Within PBEsol, a neutral Te vacancy (site 1 of 3) in a sheet of Sb4Se3Te3 (20-atom cell) (remark: doubtful) is found to have an electron affinity of 4.52 eV.

The (010) face of SrS3 (strontium trisulfide) [Aea2] (8.1 Å film) was studied in optB88-vdW, where its electron affinity equals 3.74 eV.

Within HISS, As2 Hg1 K2 Na2(11-20) [R-3m] (13.3 Å film) is found to have an electron affinity of 2.36 eV.

An isolated sheet of ordered SnSe1.5Te0.5 [Pmn2_1] (1 layer) was studied in BEEF-vdW (remark: doubtful), where its electron affinity equals 5.50 eV.

Within r2SCAN+D3(BJ), Ag1 F1 O1(010) [C2/m] (4.8 Å film) is found to have an electron affinity of 5.52 eV.

Cu2 S5 Sr2 U1(010) [C2/m] (3.9 Å film) was studied in PBEsol, where its electron affinity equals 3.25 eV.

The (001) surface of SnO2 [Pnma] (5.6 Å film) was studied in HISS, where its electron affinity equals 5.92 eV. When SnO2 (P42/mnm) is measured, the electron affinity is 4.5 eV.

Within HSE06, the (110) surface of LiZrRhPb [F-43m] (13.7 Å film) is found to have an electron affinity of 3.02 eV.

A sheet of ZrSSe [P2/m] (4 layers) was studied in r2SCAN+rVV10, where its electron affinity equals 5.42 eV.

N2 Ti1 W1(11-20) [P3m1] (4.6 Å film) was studied in HSEsol (remark: doubtful), where its electron affinity equals 3.41 eV.

Within r2SCAN+rVV10, Br1 F3 Pd1 Rb2(110) [Amm2] (7.2 Å film) (remark: doubtful: the cells may differ in a second way, such as a distortion that only some of them made, so their differences needn't come from the stated change) is found to have an electron affinity of 3.17 eV.

Cu1 S1 Sc1 Se2 Sr1(110) [Cmcm] (7.5 Å film) was studied in PBEsol, where its electron affinity equals 3.44 eV.

Cd1 Cs2 Ge1 Te4(100) [I-42m] (18.0 Å film) was studied in r2SCAN+D3(BJ), where its electron affinity equals 4.06 eV.

Within HSE12s, Ge1 O4 Ra2(001) [I4/mmm] (6.7 Å film) is found to have an electron affinity of 0.80 eV.

Within HSE06, F1 Ga1 Mo1 O4(100) [P4/nmm] (13.6 Å film) is found to have an electron affinity of 4.63 eV.

Within PBEsol, ordered Cd0.25Zn0.75S(010) [Cm] (9.6 Å film) is found to have an electron affinity of 3.81 eV.

Within PBEsol, the (010) surface of Y4N2Te3 [C2/m] (6.1 Å film) is found to have an electron affinity of 3.49 eV.

Cs1 Rb1 Te3(110) [Cmc2_1] (13.7 Å film) was studied in HSE12, where its electron affinity equals 2.70 eV.

Within PBEsol, ordered Ge0.5Si0.5C(100) [Ama2] (7.9 Å film) is found to have an electron affinity of 4.57 eV.

Ge1 Hg1 Se1(11-20) [P3m1] (9.8 Å film) was studied in HSE06 (remark: doubtful: this k-mesh is coarse for a metal), where its electron affinity equals 3.68 eV.

ordered AgTe0.5S0.5(100) [Cmc2_1] (6.7 Å film) was studied in HSE06, where its electron affinity equals 3.91 eV.

ordered Ga0.6Al0.4As(100) [I-4m2] (6.0 Å film) was studied in LDA, where its electron affinity equals 5.01 eV.

Within BEEF-vdW, an isolated sheet of Ba1 C2 F2 O6 Pb2 [R-3m] (2 layers) is found to have an electron affinity of 1.89 eV.

A (11-20) film of Ga3AlPSb3 (about 8 Å thick (on the ordered crystal's own axes)) was studied in HISS (remark: doubtful: this k-mesh is coarse for a metal), where its electron affinity equals 3.77 eV.

Within PBEsol, Bi1 O8 Sb1 Y2(010) [Cmmm] (3.6 Å film) is found to have an electron affinity of 5.35 eV.

Within vdW-DF2, Ag1 As1 Ca1 O4(100) [I-4] (13.9 Å film) is found to have an electron affinity of 4.27 eV.

Within N12, an isolated sheet of SiP2 (silicon diphosphide) is found to have an electron affinity of 3.95 eV.

ordered In0.2Ga0.8P(11-20) [R3m] (5.9 Å film) was studied in PBEsol, where its electron affinity equals 4.99 eV.

Within PBEsol, Fe1 K1 Mo2 O8(10-10) [P-3m1] (14.8 Å film) is found to have an electron affinity of 5.31 eV.

The (100) surface of Pb2SeTe [I41/amd] (9.4 Å film) was studied in BLYP, where its electron affinity equals 3.52 eV.

Cs2 F4 O2 Os1(010) [C2/m] (6.3 Å film) was studied in HSE06, where its electron affinity equals 2.70 eV.

Within HSE06, the (100) surface of K2Sn3Te5 [C2/m] (13.6 Å film) is found to have an electron affinity of 3.40 eV.